Computed values

Zr2Pt3Se10 (#164); PET-MAD-S 1.6 (machine-learned potential) (remark: doubtful: it includes the strain energy of another functional's geometry); formation energy -0.88 eV per atom
LiBeSb (#186); PET-MAD-S 1.6 (machine-learned potential); formation energy -0.33 eV per atom
MgZn2Se3 (#25); PBE; formation energy -0.88 eV per atom
wurtzite AlAs (P63mc); SCAN; formation energy -0.59 eV per atom; vs experiment: AlAs (F-43m): formation enthalpy -27.8 kcal/mol (298 K)